Calculated properties

Q: What does optB88-vdW give for Mg2Sb2O7 (C2/m)?
A: The electron band mass is 0.31 m0.